DFT results

DFT (r2SCAN) run on Ag3PdCl6F2 (C2/m) finished: theoretical bandgap = 0.00 eV
DFT (r2SCAN) run on YSc2Pt (Cmcm) finished: theoretical bandgap = 0.00 eV
r2SCAN+rVV10 run on C14H11CsO4 (C2/c) finished: theoretical bandgap = 4.01 eV
hybrid DFT (HSE06) run on MnSO3·3H2O (P21/c) finished: theoretical bandgap = 6.22 eV
hybrid DFT (HSE06) run on PrYCl3 (C2/m) (remark: 4f levels left out) finished: theoretical bandgap = 1.07 eV
hybrid DFT (HSE06) run on Mg2NiO3 (P-3m1) finished: theoretical bandgap = 5.07 eV
DFT (r2SCAN) run on RaPdF4 (Cmc2_1) finished: theoretical bandgap = 1.94 eV
DFT (r2SCAN) run on Ti2RhGa2 (P4/mbm) finished: theoretical bandgap = 0.00 eV
r2SCAN+U run on FrMgVF6 (Imma) finished: theoretical bandgap = 1.96 eV
hybrid DFT (HSE06) run on hexagonal diamond Sn (P63/mmc) finished: theoretical bandgap = 0.00 eV [experimental value: Sn (α): band gap 0.0 eV (0 K, direct)]
hybrid DFT (HSE06) run on C10H11NO2 (P-1) finished: theoretical bandgap = 3.46 eV
DFT (r2SCAN) run on LiPd2O4 (Imma) finished: theoretical bandgap = 0.65 eV
DFT (r2SCAN) run on MgZrCu (I4mm) finished: theoretical bandgap = 0.00 eV
r2SCAN+rVV10 run on C5H4ClNO3S (P2_1/c) finished: theoretical bandgap = 3.15 eV
DFT (r2SCAN) run on Y3Ru2Al9 (Immm) finished: theoretical bandgap = 0.00 eV
hybrid DFT (HSE06) run on Mn2AtCl3 (P-3m1) finished: theoretical bandgap = 3.43 eV